Calculated properties

Si vacancy near the SiO₂/4H-SiC interface, with SiO₂ on both polar faces, 0.7 Å into the 4H-SiC from interface 1, the Si face, (0001), of 4H-SiC against SiO2, at a site bonded to 3 C + 1 O; HSE06 (remark: one site in one model; a metastable level; the defect moves or rebonds away from this site; includes a wider rearrangement of the stack; its rebonding leaves an atom further out short of a bond; a broken-symmetry spin state; this method missed its lab check; includes rebonding); vertical (-1 → 0) level relative to the valence band maximum of 4H-SiC: 1.12 eV; relaxation energy after the vertical transition from charge -1 to 0: 1.39 eV; mass-weighted displacement ΔQ between charge states 0 and -1: 23.1 amu^½ Å